Relaxed structures from a DFT study of the reaction P (adatom) + As (top layer) → P (top layer) + As (adatom) (incorporation of an adatom) on clean InAs(110)

They can include metastable forms and reference structures, such as a clean host or a free molecule. Learned potentials proposed many of the starting structures, and made any amorphous part.

A slab (As30H12In30P, net moment 1 μB), relaxed in r2SCAN+rVV10 with the first 24 atoms held:
73
Lattice="12.9031 0 0 0 12.1652 0 0 0 25" pbc="T T F"
H 0 1.01 6
H 4.301 1.01 6
H 8.602 1.01 6
H 0 7.093 6
H 4.301 7.093 6
H 8.602 7.093 6
H 2.151 3.679 6.18
H 6.452 3.679 6.18
H 10.753 3.679 6.18
H 2.151 9.761 6.18
H 6.452 9.761 6.18
H 10.753 9.761 6.18
In 0 0 7.429
In 4.301 0 7.429
In 8.602 0 7.429
As 2.151 4.562 7.429
As 6.452 4.562 7.429
As 10.753 4.562 7.429
In 0 6.083 7.429
In 4.301 6.083 7.429
In 8.602 6.083 7.429
As 2.151 10.645 7.429
As 6.452 10.645 7.429
As 10.753 10.645 7.429
In 2.148 2.942 9.531
In 6.456 2.94 9.531
In 10.757 2.955 9.544
In 2.139 9.04 9.544
In 6.458 9.029 9.527
In 10.756 9.042 9.543
As 4.298 1.422 9.608
As 8.611 1.426 9.605
As 12.901 1.42 9.613
As 4.298 7.526 9.588
As 8.61 7.509 9.607
As 12.898 7.507 9.608
As 6.465 4.431 11.714
As 2.16 4.465 11.695
In 4.326 5.962 11.673
In 8.616 5.966 11.719
In 12.886 5.966 11.723
As 6.452 10.529 11.701
As 10.753 10.515 11.745
In 4.281 12.029 11.709
In 8.605 12.057 11.724
As 10.752 4.416 11.755
As 2.124 10.501 11.752
In 12.896 12.072 11.752
As 4.31 7.506 13.791
As 4.316 1.407 13.855
As 8.581 1.43 13.873
As 0.044 1.489 13.879
In 2.241 3.024 13.917
In 6.429 2.975 13.942
As 8.583 7.515 13.863
As 12.896 7.481 13.882
In 6.44 9.06 13.914
In 10.738 2.949 14.003
In 2.157 9.016 13.988
In 10.756 9.032 13.972
In 0.015 11.651 15.544
In 8.47 5.548 15.561
In 12.657 5.544 15.605
In 4.297 11.604 15.563
In 8.599 11.607 15.556
In 4.429 5.883 15.827
P 1.685 4.013 16.22
As 6.355 4.215 16.287
As 10.562 4.231 16.34
As 2.143 10.326 16.291
As 6.449 10.304 16.261
As 10.77 10.35 16.274
As 2.287 5.974 17.264

A slab (As30H12In30P, net moment 1 μB), relaxed in r2SCAN+rVV10 with the first 24 atoms held:
73
Lattice="12.9031 0 0 0 12.1652 0 0 0 25" pbc="T T F"
H 0 1.01 6
H 4.301 1.01 6
H 8.602 1.01 6
H 0 7.093 6
H 4.301 7.093 6
H 8.602 7.093 6
H 2.151 3.679 6.18
H 6.452 3.679 6.18
H 10.753 3.679 6.18
H 2.151 9.761 6.18
H 6.452 9.761 6.18
H 10.753 9.761 6.18
In 0 0 7.429
In 4.301 0 7.429
In 8.602 0 7.429
As 2.151 4.562 7.429
As 6.452 4.562 7.429
As 10.753 4.562 7.429
In 0 6.083 7.429
In 4.301 6.083 7.429
In 8.602 6.083 7.429
As 2.151 10.645 7.429
As 6.452 10.645 7.429
As 10.753 10.645 7.429
In 2.155 2.938 9.528
In 10.748 2.942 9.531
In 6.458 2.954 9.543
In 2.155 9.029 9.526
In 6.456 9.044 9.545
In 10.741 9.042 9.547
As 4.311 1.425 9.604
As 8.601 1.416 9.616
As 12.899 1.422 9.608
As 4.309 7.512 9.605
As 8.597 7.508 9.611
As 12.899 7.527 9.585
As 2.165 4.43 11.706
As 6.45 4.419 11.75
As 10.761 4.466 11.696
In 0.026 5.961 11.667
In 4.312 5.969 11.715
In 8.586 5.969 11.729
As 2.149 10.531 11.697
As 6.454 10.514 11.749
In 12.883 12.035 11.716
In 4.304 12.053 11.72
As 10.733 10.493 11.763
In 8.603 12.066 11.756
As 0.02 7.491 13.791
As 0.006 1.418 13.86
As 4.27 1.426 13.868
As 8.647 1.49 13.883
In 2.124 2.98 13.94
In 10.834 3.043 13.928
As 4.279 7.515 13.862
As 8.595 7.476 13.899
In 2.136 9.061 13.907
In 6.428 2.935 13.984
In 6.453 9.029 13.976
In 10.77 9.002 14.002
In 4.152 5.52 15.528
In 8.616 11.647 15.545
In 8.339 5.517 15.597
In 4.295 11.607 15.555
In 12.9 11.61 15.563
In 0.216 5.861 15.822
P 2.087 4.244 16.166
As 6.237 4.21 16.323
As 2.145 10.303 16.256
As 10.747 10.33 16.295
As 6.465 10.351 16.276
As 10.333 4.004 16.37
As 11.056 6.111 17.332

A slab (As30H12In30P, net moment 1 μB), relaxed in r2SCAN+rVV10 with the first 24 atoms held:
73
Lattice="12.9031 0 0 0 12.1652 0 0 0 25" pbc="T T F"
H 0 1.01 6
H 4.301 1.01 6
H 8.602 1.01 6
H 0 7.093 6
H 4.301 7.093 6
H 8.602 7.093 6
H 2.151 3.679 6.18
H 6.452 3.679 6.18
H 10.753 3.679 6.18
H 2.151 9.761 6.18
H 6.452 9.761 6.18
H 10.753 9.761 6.18
In 0 0 7.429
In 4.301 0 7.429
In 8.602 0 7.429
As 2.151 4.562 7.429
As 6.452 4.562 7.429
As 10.753 4.562 7.429
In 0 6.083 7.429
In 4.301 6.083 7.429
In 8.602 6.083 7.429
As 2.151 10.645 7.429
As 6.452 10.645 7.429
As 10.753 10.645 7.429
In 6.447 2.939 9.53
In 10.755 2.943 9.532
In 2.144 2.953 9.539
In 2.146 9.043 9.543
In 6.448 9.03 9.528
In 10.763 9.042 9.547
As 0 1.418 9.615
As 4.292 1.426 9.604
As 8.606 1.421 9.61
As 0.004 7.508 9.609
As 4.294 7.513 9.604
As 8.606 7.525 9.588
As 2.151 4.415 11.744
As 6.435 4.429 11.712
As 10.745 4.465 11.7
In 0.017 5.969 11.725
In 4.286 5.968 11.712
In 8.576 5.958 11.672
As 2.145 10.518 11.742
As 6.453 10.531 11.701
In 8.624 12.034 11.717
In 4.297 12.051 11.717
As 10.775 10.493 11.763
In 12.902 12.072 11.756
As 8.581 7.495 13.792
As 4.33 1.418 13.868
As 8.599 1.418 13.86
As 12.861 1.491 13.887
In 6.474 2.973 13.941
In 10.673 3.046 13.937
As 0.009 7.476 13.896
As 4.316 7.517 13.857
In 6.462 9.06 13.913
In 2.179 2.933 13.981
In 2.145 9.035 13.967
In 10.736 9.002 14.002
In 4.395 5.521 15.52
In 12.89 11.646 15.546
In 0.296 5.496 15.562
In 4.304 11.602 15.558
In 8.605 11.608 15.562
In 8.407 5.9 15.851
P 2.353 4.244 16.19
As 6.501 4.207 16.288
As 2.134 10.344 16.274
As 6.458 10.303 16.26
As 10.758 10.329 16.296
As 11.196 4.018 16.372
As 10.504 6.144 17.32

A slab (As30H12In30P, net moment 1 μB), relaxed in r2SCAN+rVV10 with the first 24 atoms held:
73
Lattice="12.9031 0 0 0 12.1652 0 0 0 25" pbc="T T F"
H 0 1.01 6
H 4.301 1.01 6
H 8.602 1.01 6
H 0 7.093 6
H 4.301 7.093 6
H 8.602 7.093 6
H 2.151 3.679 6.18
H 6.452 3.679 6.18
H 10.753 3.679 6.18
H 2.151 9.761 6.18
H 6.452 9.761 6.18
H 10.753 9.761 6.18
In 0 0 7.429
In 4.301 0 7.429
In 8.602 0 7.429
As 2.151 4.562 7.429
As 6.452 4.562 7.429
As 10.753 4.562 7.429
In 0 6.083 7.429
In 4.301 6.083 7.429
In 8.602 6.083 7.429
As 2.151 10.645 7.429
As 6.452 10.645 7.429
As 10.753 10.645 7.429
In 2.149 2.957 9.54
In 6.463 2.956 9.537
In 10.743 2.958 9.539
In 2.15 9.007 9.507
In 6.457 9.031 9.543
In 10.748 9.032 9.544
As 4.308 1.444 9.59
As 8.603 1.417 9.616
As 12.895 1.442 9.592
As 4.307 7.501 9.612
As 8.602 7.5 9.614
As 12.896 7.5 9.613
As 2.151 10.59 11.623
As 2.149 4.423 11.74
As 6.459 4.424 11.74
As 10.746 4.425 11.743
In 4.306 5.955 11.727
In 8.602 5.978 11.747
In 12.898 5.961 11.732
As 6.458 10.497 11.749
In 8.603 12.041 11.737
In 4.344 12.063 11.69
In 12.86 12.062 11.695
As 10.746 10.497 11.751
As 4.294 1.382 13.845
In 2.162 9.079 13.754
As 0.003 1.384 13.851
As 8.6 1.414 13.89
As 0.019 7.528 13.874
As 4.291 7.518 13.87
As 8.602 7.535 13.893
In 2.15 2.919 13.959
In 6.433 2.932 13.96
In 10.767 2.933 13.963
In 6.436 9.062 14.011
In 10.768 9.063 14.016
In 0.047 5.509 15.53
In 4.254 5.504 15.532
In 8.601 5.526 15.554
In 8.59 11.636 15.632
In 4.329 11.738 15.749
In 12.858 11.725 15.739
P 2.15 4.255 16.147
As 2.124 10.118 16.231
As 6.428 4.248 16.267
As 10.777 4.252 16.267
As 6.44 10.327 16.353
As 10.74 10.331 16.357
As 2.155 0.296 17.181

A slab (As30H12In30P, net moment 1 μB), relaxed in r2SCAN+rVV10 with the first 24 atoms held:
73
Lattice="12.9031 0 0 0 12.1652 0 0 0 25" pbc="T T F"
H 0 1.01 6
H 4.301 1.01 6
H 8.602 1.01 6
H 0 7.093 6
H 4.301 7.093 6
H 8.602 7.093 6
H 2.151 3.679 6.18
H 6.452 3.679 6.18
H 10.753 3.679 6.18
H 2.151 9.761 6.18
H 6.452 9.761 6.18
H 10.753 9.761 6.18
In 0 0 7.429
In 4.301 0 7.429
In 8.602 0 7.429
As 2.151 4.562 7.429
As 6.452 4.562 7.429
As 10.753 4.562 7.429
In 0 6.083 7.429
In 4.301 6.083 7.429
In 8.602 6.083 7.429
As 2.151 10.645 7.429
As 6.452 10.645 7.429
As 10.753 10.645 7.429
In 6.449 2.942 9.532
In 10.757 2.938 9.53
In 2.157 2.952 9.539
In 2.155 9.043 9.543
In 6.441 9.043 9.547
In 10.755 9.031 9.528
As 0.009 1.425 9.604
As 4.301 1.417 9.615
As 8.599 1.421 9.61
As 0.006 7.513 9.604
As 4.297 7.509 9.608
As 8.598 7.525 9.588
As 2.15 4.415 11.744
As 10.769 4.429 11.712
As 6.458 4.466 11.697
In 0.015 5.968 11.713
In 4.283 5.97 11.724
In 8.628 5.958 11.671
As 2.156 10.517 11.743
As 10.75 10.53 11.702
In 0.004 12.05 11.717
In 8.579 12.034 11.719
As 6.429 10.492 11.764
In 4.303 12.071 11.757
As 8.622 7.491 13.793
As 8.603 1.419 13.862
As 12.873 1.417 13.868
As 4.344 1.492 13.889
In 6.529 3.048 13.934
In 10.729 2.971 13.94
As 4.292 7.475 13.896
As 12.889 7.516 13.858
In 10.741 9.058 13.914
In 2.121 2.931 13.98
In 2.156 9.034 13.968
In 6.468 9 14.002
In 12.811 5.519 15.521
In 4.314 11.646 15.546
In 4.009 5.493 15.561
In 8.598 11.607 15.563
In 12.898 11.6 15.558
In 8.797 5.896 15.852
P 1.951 4.242 16.189
As 10.706 4.204 16.288
As 2.166 10.344 16.274
As 6.445 10.327 16.296
As 10.745 10.301 16.261
As 6.018 4.023 16.373
As 6.701 6.151 17.319

A slab (As30H12In30P, net moment 1 μB), relaxed in r2SCAN+rVV10 with the first 24 atoms held:
73
Lattice="12.9031 0 0 0 12.1652 0 0 0 25" pbc="T T F"
H 0 1.01 6
H 4.301 1.01 6
H 8.602 1.01 6
H 0 7.093 6
H 4.301 7.093 6
H 8.602 7.093 6
H 2.151 3.679 6.18
H 6.452 3.679 6.18
H 10.753 3.679 6.18
H 2.151 9.761 6.18
H 6.452 9.761 6.18
H 10.753 9.761 6.18
In 0 0 7.429
In 4.301 0 7.429
In 8.602 0 7.429
As 2.151 4.562 7.429
As 6.452 4.562 7.429
As 10.753 4.562 7.429
In 0 6.083 7.429
In 4.301 6.083 7.429
In 8.602 6.083 7.429
As 2.151 10.645 7.429
As 6.452 10.645 7.429
As 10.753 10.645 7.429
In 2.15 2.931 9.504
In 6.464 2.953 9.545
In 10.74 2.953 9.544
In 2.151 9.025 9.534
In 6.463 9.036 9.539
In 10.741 9.036 9.539
As 4.31 1.419 9.604
As 8.602 1.399 9.631
As 12.894 1.419 9.604
As 4.312 7.524 9.6
As 8.602 7.51 9.605
As 12.892 7.524 9.6
As 2.151 4.553 11.597
As 6.477 4.485 11.719
As 10.727 4.485 11.718
In 4.337 6.028 11.742
In 12.868 6.028 11.741
As 2.15 10.47 11.743
In 4.331 11.966 11.667
In 8.602 11.991 11.741
In 12.873 11.965 11.666
In 8.602 6.064 11.784
As 6.46 10.433 11.781
As 10.744 10.433 11.781
In 2.15 2.872 13.591
As 4.324 1.424 13.703
As 12.88 1.424 13.702
As 8.602 1.399 13.852
In 6.468 2.929 13.872
In 10.736 2.93 13.871
As 0.036 7.461 13.984
As 4.265 7.46 13.985
As 8.603 7.596 13.98
In 2.151 9.104 14.047
In 6.385 9.108 14.141
In 10.821 9.11 14.142
In 4.377 5.361 15.56
In 12.823 5.363 15.559
In 8.601 5.52 15.554
In 8.603 11.669 15.669
In 0.167 12.042 15.801
In 4.138 12.035 15.798
P 2.148 4.038 15.936
As 6.511 4.099 16.278
As 10.692 4.099 16.277
As 2.151 10.401 16.328
As 6.333 10.573 16.358
As 10.875 10.575 16.359
As 2.149 1.895 16.912

A slab (As30H12In30P, net moment 1 μB), relaxed in r2SCAN+rVV10 with the first 24 atoms held:
73
Lattice="12.9031 0 0 0 12.1652 0 0 0 25" pbc="T T F"
H 0 1.01 6
H 4.301 1.01 6
H 8.602 1.01 6
H 0 7.093 6
H 4.301 7.093 6
H 8.602 7.093 6
H 2.151 3.679 6.18
H 6.452 3.679 6.18
H 10.753 3.679 6.18
H 2.151 9.761 6.18
H 6.452 9.761 6.18
H 10.753 9.761 6.18
In 0 0 7.429
In 4.301 0 7.429
In 8.602 0 7.429
As 2.151 4.562 7.429
As 6.452 4.562 7.429
As 10.753 4.562 7.429
In 0 6.083 7.429
In 4.301 6.083 7.429
In 8.602 6.083 7.429
As 2.151 10.645 7.429
As 6.452 10.645 7.429
As 10.753 10.645 7.429
In 2.151 2.942 9.532
In 6.462 2.953 9.538
In 10.742 2.952 9.538
In 2.151 9.016 9.506
In 6.462 9.037 9.545
In 10.742 9.037 9.545
As 4.312 1.44 9.6
As 8.602 1.426 9.605
As 12.892 1.44 9.6
As 4.31 7.503 9.604
As 8.602 7.485 9.63
As 12.894 7.503 9.604
As 2.151 10.627 11.607
As 2.15 4.39 11.737
In 4.328 5.891 11.67
In 8.602 5.912 11.738
In 12.876 5.891 11.67
As 6.475 10.562 11.725
As 10.729 10.562 11.724
In 4.333 12.105 11.739
In 12.871 12.105 11.739
As 6.458 4.358 11.774
As 10.745 4.358 11.774
In 8.602 12.139 11.779
In 2.15 8.956 13.612
As 4.32 7.497 13.719
As 12.884 7.497 13.718
As 8.602 7.477 13.855
In 6.464 9.003 13.878
In 10.74 9.003 13.877
As 0.034 1.393 13.972
As 4.267 1.392 13.972
As 8.603 1.515 13.968
In 2.15 3.032 14.046
In 6.389 3.032 14.128
In 10.815 3.033 14.129
In 8.602 11.61 15.543
In 4.436 11.486 15.567
In 12.767 11.487 15.566
In 8.603 5.584 15.673
In 0.188 5.915 15.8
In 4.115 5.91 15.798
As 2.149 10.136 16.042
P 2.151 4.344 16.205
As 6.532 10.183 16.281
As 10.671 10.183 16.281
As 6.329 4.473 16.359
As 10.877 4.475 16.359
As 2.15 7.818 16.947
